{"formula": "monoclinic HfO2", "case": "Pb_Hf center, total magnetic moment 0 μB for q = 0 and 1 μB for q = -1", "xc": "DD-r²SCAN", "remark": "one charge is never the lowest (negative U); the host also self-traps holes; such values missed their lab check", "vertical emission energy if radiative (hole capture at charge -1) [eV]": 2.60, "vertical photoionization energy (hole release from charge 0) [eV]": 5.06}
{"formula": "low quartz (SiO2)", "case": "Pd_Si center, net magnetization 2 μB (q = 0), 1 μB (q = -1), metastable geometry for q = -1", "xc": "HISS", "remark": "the spin is unsure; a lower state was found; such values missed their lab check", "vertical emission energy if radiative (electron capture at charge 0) [eV]": 4.47, "vertical photoionization energy (electron release from charge -1) [eV]": 6.86, "vertical emission energy if radiative (hole capture at charge -1) [eV]": 2.12, "vertical photoionization energy (hole release from charge 0) [eV]": 4.50}
{"formula": "GaN", "case": "(V_Ga + F_N) complex, total magnetic moment 2 μB for q = +1 and 1 μB for q = 0", "xc": "DD-r²SCAN", "remark": "the spin is unsure; such values missed their lab check", "vertical emission energy if radiative (electron capture at charge +1) [eV]": 1.64, "vertical photoionization energy (electron release from charge 0) [eV]": 2.86, "vertical emission energy if radiative (hole capture at charge 0) [eV]": 0.83, "vertical photoionization energy (hole release from charge +1) [eV]": 2.05}
{"formula": "Si", "case": "Cl_Si center, total magnetic moment 0 μB for q = +1 and 1 μB for q = 0", "xc": "DFT-HSE06", "remark": "the spin is unsure; may be a broken-symmetry spin state; such energies were too low in their lab check", "vertical emission energy if radiative (electron capture at charge +1) [eV]": 0.29, "vertical photoionization energy (electron release from charge 0) [eV]": 0.55, "vertical emission energy if radiative (hole capture at charge 0) [eV]": 0.59, "vertical photoionization energy (hole release from charge +1) [eV]": 0.85}
{"formula": "monoclinic Ga2O3", "case": "Li_Ga center, Ga site, CN = 4 (O), d_avg = 1.84 Å, M = 2 μB (q = 0), 1 μB (q = -1)", "xc": "DFT-r2SCAN", "remark": "such energies were too low in their lab check", "vertical emission energy if radiative (electron capture at charge 0) [eV]": 1.58}
{"formula": "β-Si3N4", "sg": "P6_3/m", "case": "Ti_Si center, total magnetic moment 1 μB for q = -1 and 2 μB for q = -2", "xc": "DD-r²SCAN", "remark": "such values missed their lab check", "vertical emission energy if radiative (electron capture at charge -1) [eV]": 0.27, "vertical photoionization energy (electron release from charge -2) [eV]": 1.87, "vertical emission energy if radiative (hole capture at charge -2) [eV]": 5.09, "vertical photoionization energy (hole release from charge -1) [eV]": 6.69}
{"formula": "4H-SiC", "case": "Rh_Si center, at the h site of Si, total magnetic moment 1 μ_B for q = 0 and 2 μ_B for q = -1", "xc": "DD-r²SCAN", "remark": "such values missed their lab check", "vertical emission energy if radiative (electron capture at charge 0) [eV]": 0.90, "vertical photoionization energy (electron release from charge -1) [eV]": 1.54, "vertical emission energy if radiative (hole capture at charge -1) [eV]": 1.96, "vertical photoionization energy (hole release from charge 0) [eV]": 2.60}
{"formula": "monoclinic ZrO2", "sg": "P21/c", "case": "S on O's site, on the O site with 3 Zr neighbours at a mean 2.09 Å, net spin 0 μB at charge +6 and 1 μB at charge +5, in a metastable form at charge +5", "xc": "DFT-HSE06", "remark": "it has rearranged away from the named sites; one charge is never the lowest (negative U); an unsure charge correction; the host also self-traps holes; such energies were too low in their lab check", "vertical emission energy if radiative (hole capture at charge +5) [eV]": 3.11}